HSE06 (relaxed in HSE06) + transition-state theory with r2SCAN prefactors run on H interstitial in amorphous In-Ga-Zn-O (In:Ga:Zn = 3:1:1), simulation cell of 168 atoms, sample ID 8 (remark: a learned potential made the glass; the activation energy is too high, to judge by measurements) finished: log10 D (cm²/s) at 100 °C, q = +1 = -20.2, log10 D (cm²/s) at 200 °C, q = +1 = -16.1, log10 D (cm²/s) at 300 °C, q = +1 = -13.3, log10 D (cm²/s) at 400 °C, q = +1 = -11.4
HSE06 (relaxed in HSE06) + transition-state theory with r2SCAN prefactors run on V_O defect in amorphous In-Ga-Zn oxide, In/Ga/Zn = 1/4/1, simulation cell of 174 atoms, sample ID 6 (remark: a learned potential made the glass; not checked against measurements; the highest saddle's energy is only estimated) finished: log10 D (cm²/s) at 100 °C, q = +2 = -23.8, log10 D (cm²/s) at 200 °C, q = +2 = -19.1, log10 D (cm²/s) at 300 °C, q = +2 = -16.0, log10 D (cm²/s) at 400 °C, q = +2 = -13.8